Simulation summary

DFT-r2SCAN predicts that Ga7Zr3N9 (P3m1) has an atomic volume of 12.2 Å3/atom.